Simulation summary

With non-spin-polarized r2SCAN+rVV10//rev-vdW-DF2, we obtain for HCO dissociation into CH and O on IrAl(110) (remark: the same calculation in rev-vdW-DF2 missed its lab check; these minima needn't be the lowest) a forward reaction barrier relative to the local minimum directly before the TS of 1.104 eV and a reverse barrier height measured from the first local minimum past the saddle point of 0.956 eV.
Calculations on Ru(OH)(ads) → Ru(ads) + OH(ads) on Ru(0001) with non-spin-polarized r2SCAN+rVV10//rev-vdW-DF2 in VASP (remark: the same calculation in rev-vdW-DF2 missed its lab check; these minima needn't be the lowest) yield a forward reaction barrier relative to the local minimum directly before the TS of 0.183 eV and a reverse barrier height measured from the first local minimum past the saddle point of 0.371 eV.
Calculations on the reaction CH2N(CH2)CHCH* → CH2NCH2* + C2H2* on δ-Ni2Si(100) with non-spin-polarized r2SCAN+rVV10//rev-vdW-DF2 (remark: the same calculation in rev-vdW-DF2 missed its lab check; these minima needn't be the lowest) yield a forward reaction barrier relative to the local minimum directly before the TS of 1.040 eV and a reverse barrier height measured from the first local minimum past the saddle point of 0.989 eV.
Calculations on the reaction MoF2* → MoF* + F* on β-Mo2N(001) with non-spin-polarized r2SCAN+rVV10//rev-vdW-DF2 in VASP (remark: the same calculation in rev-vdW-DF2 missed its lab check; these minima needn't be the lowest) yield a forward reaction barrier relative to the local minimum directly before the TS of 0.380 eV and a reverse barrier height measured from the first local minimum past the saddle point of -0.007 eV.
With non-spin-polarized r2SCAN+rVV10//rev-vdW-DF2 in VASP, we obtain for the C2H5* + O* → C2H4* + OH* step on the (211) surface of Rh (remark: the same calculation in rev-vdW-DF2 missed its lab check; these minima needn't be the lowest) a forward reaction barrier relative to the local minimum directly before the TS of 0.864 eV and a reverse barrier height measured from the first local minimum past the saddle point of 1.015 eV.
With non-spin-polarized r2SCAN+rVV10//rev-vdW-DF2 in VASP, we obtain for the loss of one O atom from adsorbed MoOF to the Mo(321) surface, leaving MoF* and O* (remark: the same calculation in rev-vdW-DF2 missed its lab check; these minima needn't be the lowest) a forward reaction barrier relative to the local minimum directly before the TS of 0.232 eV and a reverse barrier height measured from the first local minimum past the saddle point of 0.621 eV.
Calculations on the N2H4* + F* → NH2NH* + HF* step on the (110) surface of W with non-spin-polarized r2SCAN+rVV10//rev-vdW-DF2 in VASP (remark: the same calculation in rev-vdW-DF2 missed its lab check; these minima needn't be the lowest) yield a forward reaction barrier relative to the local minimum directly before the TS of 1.096 eV and a reverse barrier height measured from the first local minimum past the saddle point of 0.712 eV.
Calculations on CH2OH dissociation into HCHO and H on NbSi2(10-12) with non-spin-polarized r2SCAN+rVV10//rev-vdW-DF2 in VASP (remark: the same calculation in rev-vdW-DF2 missed its lab check; these minima needn't be the lowest) yield a forward reaction barrier relative to the local minimum directly before the TS of 0.892 eV and a reverse barrier height measured from the first local minimum past the saddle point of 0.804 eV.
Calculations on the reaction cyclo[CH2CH2CH2CH2CH]* → cyclo[CH2CH2CH2CHCH]* + H* on ZrSi2(021) with non-spin-polarized r2SCAN+rVV10//rev-vdW-DF2 in VASP (remark: the same calculation in rev-vdW-DF2 missed its lab check; these minima needn't be the lowest) yield a forward reaction barrier relative to the local minimum directly before the TS of 1.389 eV and a reverse barrier height measured from the first local minimum past the saddle point of 0.415 eV.
With non-spin-polarized r2SCAN+rVV10//rev-vdW-DF2 in VASP, we obtain for AlH2I dissociation into AlH2 and I on RhAl(110) (remark: the same calculation in rev-vdW-DF2 missed its lab check; these minima needn't be the lowest) a forward reaction barrier relative to the local minimum directly before the TS of 0.174 eV and a reverse barrier height measured from the first local minimum past the saddle point of 0.965 eV.
With non-spin-polarized r2SCAN+rVV10//rev-vdW-DF2 in VASP, we obtain for the reaction I2* → 2 I* on tetragonal MoSi2(112) (remark: the same calculation in rev-vdW-DF2 missed its lab check; these minima needn't be the lowest) a forward reaction barrier relative to the local minimum directly before the TS of 0.046 eV and a reverse barrier height measured from the first local minimum past the saddle point of 2.065 eV.
With non-spin-polarized r2SCAN+rVV10//rev-vdW-DF2 in VASP, we obtain for Al(C2H5)Cl dissociation into Al(C2H5) and Cl on RuAl(100) (remark: the same calculation in rev-vdW-DF2 missed its lab check; these minima needn't be the lowest) a forward reaction barrier relative to the local minimum directly before the TS of 0.733 eV and a reverse barrier height measured from the first local minimum past the saddle point of 0.082 eV.